First-principles data

monoclinic MnPS3 (space group C2/m) | rev-vdW-DF2 | volume: 19.9 Å³/atom
Mg4LaFe (space group P-62m) | PBE | volume: 23.3 Å³/atom
trigonal Zn2SeTe (space group P3m1), biaxially strained by -1.5% in the (11-20) plane | PBEsol | lattice constant a: 4.094 Å | lattice constant c: 6.682 Å | density: 5.696 g/cm³ | mean distance to the nearest neighbour: 2.468 Å | shortest distance from Zn to its first shell of neighbours: 2.420 Å | longest distance from Zn to its first shell of neighbours: 2.601 Å
gamma-AlH3, under uniaxial strain of +2% in the [100] direction | PBEsol | longest distance from H to its first shell of neighbours: 1.758 Å | mean transverse strain: -0.485 %